RbNaNb2O6 (Pm); GW (G₀W₀@r²SCAN); computed energy band gap 3.74 eV